Computed values

We ran DFT-PBEsol on Mn2CoO3 (space group P-3m1) and found that its density is 6.209 g/cm³, its mean distance to the nearest neighbour is 2.118 Å, its lattice constant a is 3.102 Å, its lattice constant c is 6.960 Å and its mean distance from the Co site to its 6 nearest neighbours is 2.106 Å.
When zinc-blende ZnS (space group F-43m) is calculated with DFT-PBEsol, the density is 4.205 g/cm³, the mean distance to the nearest neighbour is 2.321 Å, the lattice constant a is 5.359 Å and the mean distance from the S site to its 4 nearest neighbours is 2.321 Å. As measured, ZnS (F-43m) has a density of 4.1 g/cm³ (β (cubic), theoretical density) and a = 5.409 Å (β, 300 K).
When BaPbTi<sub>2</sub>O<sub>6</sub> (space group Fm-3m) is calculated with DFT-PBEsol, the density is 7.252 g/cm³, the mean distance to the nearest neighbour is 2.136 Å, the lattice constant a is 7.890 Å and the mean distance from the Pb site to its 12 nearest neighbours is 2.789 Å.
When Pb<sub>3</sub>Hf<sub>2</sub>O<sub>7</sub> (space group I4/mmm) is calculated with DFT-r2SCAN, the density is 10.12 g/cm³, the mean distance to the nearest neighbour is 2.188 Å, the lattice constant a is 4.126 Å, the lattice constant c is 21.02 Å and the mean distance from the Hf site to its 6 nearest neighbours is 2.071 Å.
When CoPd5Ge2Si (space group Pm) is calculated with DFT-PBE, the density is 9.512 g/cm³, the mean distance to the nearest neighbour is 2.461 Å, the lattice constant a is 6.652 Å, the lattice constant b is 3.460 Å, the lattice constant c is 6.673 Å and the β of the conventional cell is 119.7 °.
When SrCuOTe (space group Cmcm) is calculated with DFT-PBEsol, the density is 5.492 g/cm³, the mean distance to the nearest neighbour is 2.127 Å, the lattice constant a is 3.874 Å, the lattice constant b is 19.05 Å, the lattice constant c is 4.831 Å and the mean distance from the Te site to its first shell of neighbours is 2.479 Å.
When face-centered cubic elemental silver is calculated with DFT-PBEsol, the density is 10.78 g/cm³ and the lattice constant a is 4.051 Å. As measured, it has a density of 10.5 g/cm³ (bulk) and a = 4.09 Å (fcc, in calcined multiphase oxide composite powder, XRD Rietveld refinement).
When ordered PbS<sub>0.4</sub>Se<sub>0.6</sub> (space group C2/m) is calculated with DFT-r2SCAN, the density is 7.841 g/cm³, the mean distance to the nearest neighbour is 3.020 Å, the lattice constant a is 14.29 Å, the lattice constant b is 4.312 Å, the lattice constant c is 10.55 Å and the β of the conventional cell is 119.5 °.
We ran DFT-PBE on Ga<sub>2</sub>O<sub>3</sub> (gallium(III) oxide) (space group R-3) and found that its density is 5.899 g/cm³, its mean distance to the nearest neighbour is 1.938 Å, its lattice constant a is 5.093 Å, its lattice constant c is 14.09 Å and its mean distance from the Ga site to its 6 nearest neighbours is 2.036 Å. In experiments on Ga2O3 (hexagonal), the density is 6440 kg/m³.
When MgP<sub>2</sub>H<sub>8</sub> (space group P-3m1) is calculated with rev-vdW-DF2, the density is 1.412 g/cm³, the mean distance to the nearest neighbour is 1.580 Å, the lattice constant a is 4.752 Å, the lattice constant c is 5.671 Å and the mean distance from the P site to its 4 nearest neighbours is 1.519 Å.
When Ta<sub>2</sub>NbPS<sub>10</sub> (space group Pmm2) is calculated with DFT-PBEsol, the density is 4.457 g/cm³, the mean distance to the nearest neighbour is 2.283 Å, the lattice constant a is 4.525 Å, the lattice constant b is 8.609 Å, the lattice constant c is 7.712 Å and the mean distance from the S site to its first shell of neighbours is 2.355 Å.
We ran DFT-PBEsol on Zn<sub>3</sub>As<sub>2</sub> (zinc arsenide) (space group P4<sub>2</sub>/nmc) and found that its density is 5.771 g/cm³, its mean distance to the nearest neighbour is 2.440 Å, its lattice constant a is 8.279 Å, its lattice constant c is 11.62 Å and its mean distance from the As site to its first shell of neighbours is 2.492 Å. Measurements on it find a density of 5.578 g/cm³ (D5_9, tetragonal) and a = 8.34, c = 11.78 Å (D5_9 type).